Calculations on a C atom (in C2H6In; bonded to 3 H and In; one of 2 alike) of the adsorbed product of the step O-H* + InMe3 → O-InMe2* + CH4 on α-cristobalite SiO₂(101) surface with 4.9 single silanol groups per nm² (adsorption density 0.61 nm⁻²) with PBEsol ΔSCF on r2SCAN+rVV10 geometries (remark: not checked against measurements; the product may have lower forms) yield a C 1s core-level shift (CLS) referenced to C with 3 H and one In as bonded neighbors in the free TMIn molecule of -0.05 eV.